{"formula": "Fe8Co7Pt", "sg": "P4/mmm", "xc": "EAM (force field)", "Hill-averaged shear modulus GH [GPa]": 71.75, "Young's modulus E in the Hill approximation [GPa]": 192.0, "c11 [GPa]": 240.0, "c12 [GPa]": 181.7, "c13 [GPa]": 176.8, "c33 [GPa]": 229.7}